First-principles data

| Crystal | Symmetry | System | Functional | Remark | Result |
|---|---|---|---|---|---|
| orthorhombic Y2Se2Te | Immm | - | DD-r²SCANH | - | theoretical band-gap energy 2.61 eV |
| chalcopyrite zinc silicon nitride | - | P = 10 GPa | CAM-B3LYP | - | theoretical direct band gap 8.025 eV |
| Ge4S7O | P1 | - | PBEsol | - | theoretical direct band gap 2.011 eV |
| tetragonal Au3GeS4 | I-42m | - | HSE06 | - | DOS near E_F (about ±0.2 eV) 0.549 states/eV per atom; G_H 17.07 GPa; E_Hill 47.65 GPa; stiffness matrix element C11 86.15 GPa; stiffness matrix element C12 76.33 GPa; stiffness matrix element C13 67.50 GPa |
| tetragonal K2TeBr4I2 | I4/m | -3% (001) biaxial strain | r2SCAN | - | E_strain 3.774 meV per atom; average in-plane stress (σ_xx + σ_yy)/2 (tensile > 0) -0.605 GPa |
| monoclinic Al4N3P | Pm | +3% equibiaxial strain in (001), other strain components zero | PBEsol | - | theoretical band-gap energy 0.42 eV |
| Li2RuIn | F-43m | - | HSE06 | - | mean atomic volume 15.2 Å³ per atom |
| tetragonal Mg2SnGeP4 | I-4 | - | r²SCAN+rVV10 | - | theoretical band-gap energy 1.85 eV |
| rhombohedral Rb2PbSe2O8 | R-3m | - | PBEsol | - | bulk elastic modulus 39 GPa |
| tetragonal IrNiCu | I4mm | P = 5 GPa | PET-OMat-S (machine-learned potential) | - | lowest zone-centre optic mode frequency (negative when imaginary) 141.9 cm-1 |
| monoclinic Ga2Te3 (digallium tritelluride) | C2/m | - | rVV10 | - | mean atomic volume 32.3 Å³ per atom |
| cubic MgTiAuCu | F-43m | - | PBEsol+DMFT | - | largest paramagnetic-state d-shell local moment at long times 0.231 μ_B; maximum instantaneous local moment of a d shell 1.745 μ_B; quasiparticle mass enhancement 1.211 |
| monoclinic Sr2N2H | C2/c | - | r2SCAN | - | lowest zone-centre optic mode frequency (negative when imaginary) 95.31 cm-1 |
| tetragonal InBi (indium bismuthide) | P4/nmm | +1.6% (001) biaxial strain | PBEsol | - | mean magnitude of the group velocity on the Fermi surface 6.705 10⁵ m/s; average in-plane stress (σ_xx + σ_yy)/2 (tensile > 0) 0.867 GPa |
| tetragonal Y2PtCu | P4/mmm | - | HSE06 | - | stiffness matrix element C13 66.39 GPa; stiffness matrix element C33 144.1 GPa; stiffness matrix element C44 39.85 GPa; Poisson's ratio (Voigt–Reuss–Hill average) 0.316; longitudinal wave speed c_L in a polycrystal 4.089 km s⁻¹; S-wave velocity of the polycrystalline material 2.120 km s⁻¹ |
| rutile germanium oxide | - | under +2.25% shear between [001] and [110] | PBEsol | - | E_strain 2.067 meV per atom; τ_shear 3.276 GPa |
| rhombohedral InSbGeTe4 | R3m | - | LDA | - | enthalpy of formation -0.16 eV atom⁻¹ |
| triclinic Te2O3F2 | P-1 | +1% (001) biaxial strain | r²SCAN+D4 | - | mean atomic volume 14.7 Å³ per atom |
| LiCrSe2 | R3m | - | HSE12s | without LO-TO splitting | highest-frequency Γ mode without LO–TO splitting 412 cm-1 |
| trigonal YScAu2Ga2 | P-3m1 | - | PBEsol | - | theoretical band-gap energy 0.00 eV |
| rhombohedral Au2SrSnCl6 | R-3 | - | r2SCAN | - | theoretical band-gap energy 2.59 eV |
| stannite copper cadmium germanium sulfide | - | - | PET-OMAD-S (machine-learned potential) | - | G_H 26.83 GPa; E_Hill 72.12 GPa; stiffness matrix element C11 101.9 GPa; stiffness matrix element C12 69.94 GPa; stiffness matrix element C13 65.31 GPa; stiffness matrix element C33 90.50 GPa |
| cubic Ni4Sn5Ge3 | P-43m | - | MACE-MPA-0 (machine-learned potential) | - | bulk elastic modulus 86 GPa |
| rhombohedral Cu2TeI6 | R-3 | - | PET-MAD-S 1.6+D3(BJ) (machine-learned potential) | - | mean atomic volume 34.4 Å³ per atom |